DFT results

Q: What does GGA-PBEsol give for diffusion of the pair of substitutional Ti and a vacancy on Ni sites along the (110) twin boundary in MnP-type NiSi (remark: not checked against measurements)?
A: The defect segregation energy, E_seg, from the NiSi bulk to the boundary (negative for attraction) is -1.25 eV.